- amorphous InZnO_x (In/Zn = 2/1), O atom (bonded to 3 In; to 3 In and 1 Zn without the defect; 2.40 Å from the defect) at an O vacancy (charge +2; the missing O was bonded to 4 In; nearest metals In at 2.3 Å, In at 2.4 Å, In at 2.5 Å, In at 2.8 Å and Zn at 3.4 Å): HSE06 on r2SCAN geometries (remark: such values missed their lab check; a learned potential made the glass) ¹⁷O quadrupole coupling C_Q (eQV_zz/h) 5.12 MHz
- amorphous In-Ga-Zn oxide (In:Ga:Zn = 1:1:2), O atom (bonded to 1 In, 1 Ga and 1 Zn; 2.88 Å from the defect) at an O vacancy (charge 0; the missing O was bonded to 1 Ga and 2 Zn; nearest metals Zn at 1.6 Å, Ga at 1.6 Å, Zn at 2.1 Å, Zn at 3.3 Å and Ga at 3.3 Å): r²SCAN (remark: such values missed their lab check; a learned potential made the glass; includes a lasting rearrangement of the glass) ¹⁷O quadrupole coupling C_Q (eQV_zz/h) 4.15 MHz, quadrupole asymmetry parameter η 0.63
- amorphous InGaO_x (In/Ga = 1/5), O atom (bonded to 1 In and 2 Ga; 3.36 Å from the defect) at interstitial H (charge -1; as a hydroxyl; nearest metals Ga at 2.6 Å, Ga at 2.6 Å, Ga at 2.8 Å, Ga at 2.8 Å and In at 3.0 Å): HSE06 on r2SCAN geometries (remark: such values missed their lab check; a learned potential made the glass; the structure isn't a minimum in HSE06; metals trap two of the electrons, and in HSE06 such forms are almost never as stable as charge +1; includes a lasting rearrangement of the glass) ¹⁷O quadrupole coupling C_Q (eQV_zz/h) 4.36 MHz
- am-Ga2O3, O atom (bonded to 3 Ga; 2.53 Å from the defect) at an O vacancy holding one H (charge -1; as H on metal; the missing O was bonded to 3 Ga; nearest metals Ga at 1.6 Å, Ga at 1.9 Å, Ga at 2.1 Å, Ga at 3.2 Å and Ga at 3.4 Å): LAK on r2SCAN geometries (remark: such values missed their lab check; a learned potential made the glass; metals trap two of the electrons) ¹⁷O quadrupole coupling C_Q (eQV_zz/h) 6.36 MHz
- amorphous phase of In-Ga-Zn-O with 2:1:3 cation stoichiometry, O atom (bonded to 1 In, 1 Ga and 1 Zn; 2.57 Å from the defect) at an O vacancy holding one H (charge -1; as H on metal; the missing O was bonded to 2 In and 1 Ga; nearest metals In at 1.9 Å, Ga at 1.9 Å, In at 2.4 Å, Zn at 2.6 Å and Zn at 3.3 Å): HSE06 on r2SCAN geometries (remark: such values missed their lab check; a learned potential made the glass; it may ionize in a larger cell; metals trap two of the electrons, and in HSE06 such forms are almost never as stable as charge +1) ¹⁷O quadrupole coupling C_Q (eQV_zz/h) 4.46 MHz
- amorphous GaZnO_x (Ga/Zn = 1/5), O atom (bonded to 4 Zn at 1.94 to 1.99 Å), undefected host, quenched structure no. 7: r2SCAN with semicore states (remark: such values missed their lab check; a learned potential made the glass) ¹⁷O quadrupole coupling C_Q (eQV_zz/h) 2.08 MHz
- amorphous InZnO_x (In/Zn = 1/5), O atom (bonded to 1 In and 3 Zn; 3.86 Å from the defect) at an O vacancy holding two H (charge +2; as one H on metal and a hydroxyl; the missing O was bonded to 2 In and 2 Zn; nearest metals Zn at 1.9 Å, Zn at 1.9 Å, In at 2.6 Å, In at 2.9 Å and Zn at 3.3 Å): LAK on r2SCAN geometries (remark: such values missed their lab check; a learned potential made the glass) ¹⁷O quadrupole coupling C_Q (eQV_zz/h) 1.65 MHz
- amorphous In-Ga-Zn oxide (In:Ga:Zn = 1:2:1), O atom (bonded to 2 Ga and 2 Zn; 3.38 Å from the defect) at interstitial H (charge +1; as a hydroxyl; nearest metals Ga at 2.4 Å, Ga at 2.8 Å, Ga at 2.8 Å, Zn at 2.8 Å and Ga at 2.9 Å): LAK on r2SCAN geometries (remark: such values missed their lab check; a learned potential made the glass; includes a lasting rearrangement of the glass) ¹⁷O quadrupole coupling C_Q (eQV_zz/h) 2.13 MHz
- amorphous phase of In-Ga-Zn-O with 3:1:2 cation stoichiometry, O atom (bonded to 2 In, 1 Ga and 1 Zn; 3.53 Å from the defect) at an O vacancy holding one H (charge -1; as H on metal; the missing O was bonded to 3 In and 1 Ga; nearest metals In at 2.0 Å, Ga at 2.1 Å, In at 2.2 Å, In at 2.2 Å and Zn at 3.3 Å): HSE06 on r2SCAN geometries (remark: such values missed their lab check; a learned potential made the glass; it may ionize in a larger cell; metals trap two of the electrons, and in HSE06 such forms are almost never as stable as charge +1) ¹⁷O quadrupole coupling C_Q (eQV_zz/h) -1.21 MHz
- amorphous GaZnO_x (Ga/Zn = 2/1), O atom (bonded to 2 Ga and 1 Zn at 1.82 to 1.95 Å), undefected host, quenched structure no. 3: LAK on r2SCAN geometries (remark: such values missed their lab check; a learned potential made the glass) ¹⁷O quadrupole coupling C_Q (eQV_zz/h) 4.57 MHz
- amorphous InGaO_x (In/Ga = 3/1), O atom (bonded to 4 In; 2.98 Å from the defect) at an O vacancy (charge 0; the missing O was bonded to 3 In; nearest metals In at 1.6 Å, In at 1.8 Å, In at 2.3 Å, Ga at 3.6 Å and In at 3.8 Å): HSE06 on r2SCAN geometries (remark: such values missed their lab check; a learned potential made the glass) ¹⁷O quadrupole coupling C_Q (eQV_zz/h) 0.93 MHz
- amorphous phase of In-Ga-Zn-O with 1:3:6 cation stoichiometry, O atom (bonded to 2 Ga and 1 Zn at 1.85 to 1.93 Å), undefected host, quenched structure no. 5: LAK on r2SCAN geometries (remark: such values missed their lab check; a learned potential made the glass) ¹⁷O quadrupole coupling C_Q (eQV_zz/h) 4.05 MHz
- am-In2O3, O atom (bonded to 4 In at 2.09 to 2.30 Å), undefected host, quenched structure no. 5: LAK on r2SCAN geometries (remark: such values missed their lab check; a learned potential made the glass) ¹⁷O quadrupole coupling C_Q (eQV_zz/h) 1.42 MHz
- amorphous InGaO_x (In/Ga = 1/1), O atom (bonded to 2 In and 2 Ga; 3.39 Å from the defect) at an O vacancy (charge +2; the missing O was bonded to 3 In and 1 Ga; nearest metals In at 2.4 Å, In at 2.5 Å, Ga at 2.7 Å, In at 2.7 Å and Ga at 3.2 Å): r²SCAN (remark: such values missed their lab check; a learned potential made the glass; the structure isn't a minimum in HSE06; the sign means little, as η is near 1) ¹⁷O quadrupole coupling C_Q (eQV_zz/h) 3.07 MHz, quadrupole asymmetry parameter η 0.93
- amorphous In-Ga-Zn oxide (In:Ga:Zn = 1:4:1), O atom (bonded to 1 In, 2 Ga and 1 Zn; 2.91 Å from the defect) at interstitial H (charge -1; as H on metal; nearest metals Ga at 1.6 Å, Zn at 2.4 Å, Ga at 2.8 Å, Zn at 2.9 Å and Ga at 3.0 Å): HSE06 on r2SCAN geometries (remark: such values missed their lab check; a learned potential made the glass; usually not the lowest form at this charge) ¹⁷O quadrupole coupling C_Q (eQV_zz/h) 3.60 MHz
- amorphous In-Zn oxide (In:Zn = 1:2), O atom (bonded to 4 Zn; 3.46 Å from the defect) at interstitial H (charge -1; as a hydroxyl; nearest metals Zn at 2.5 Å, Zn at 2.6 Å, Zn at 2.6 Å, In at 2.7 Å and In at 2.7 Å): LAK on r2SCAN geometries (remark: such values missed their lab check; a learned potential made the glass; it may ionize in a larger cell; metals trap two of the electrons, and in HSE06 such forms are almost never as stable as charge +1; includes a lasting rearrangement of the glass) ¹⁷O quadrupole coupling C_Q (eQV_zz/h) 2.98 MHz